DFT results

We ran PBEsol on sodium indium arsenide (NaInAs) (C2/m) and found that its cell volume per atom is 26.6 Å^3/atom.
We ran TPSS on calcium silver sulfide (CaAgS2) (P4/mmm) and found that its formation energy is -1.02 eV per atom.
When Cd2GeSiN4 (I-42m) (+3% biaxial strain in the (001) plane, other dimensions held) is calculated with MS-B86bl (remark: doubtful: the gap is so narrow that the bands may be inverted), the hole eff. mass (directional harmonic avg.) is 1.553 m_e.
We ran PET-OMAD-S (machine-learned potential) on scandium zinc silicide (Sc3Zn4Si2) (P-62m) and found that its bulk modulus is 97 GPa.
When Hf2Cu2PbSiAs2 (P-4m2) is calculated with r2SCAN, the bulk modulus is 121 GPa.
We ran r2SCAN on Pb4S3Te (C2/m) (remark: doubtful) and found that its hole eff. mass (directional harmonic avg.) is 0.152 m_e.
We ran RPA@r2SCAN on Pt3Ga2 (P-3m1) and found that its formation energy is -0.44 eV per atom.
We ran SOGGA11 on VBr3 (vanadium(III) bromide) (C2/m) (no spin) and found that its near-Fermi-level density of states (DOS, window half-width ≈ 0.4 eV) is 0.826 states/eV per atom.
We ran LDA on Pt3S2Se2Te2 (P3m1) (+3% uniaxial strain along [11-20]) and found that its calculated band gap is 0.00 eV.
When Si4H8N2S2 (C2/c) is calculated with r2SCAN+rVV10+SOC, the formation energy is -0.22 eV per atom.
We ran HSE06+D3(BJ) on YOI (yttrium oxyiodide) (R-3m) and found that its calculated minimum direct energy gap is 3.376 eV.
We ran r2SCAN+D3(BJ) on indium niobium fluoride (InNbF8) (Amm2) and found that its cell volume per atom is 12.2 Å^3/atom.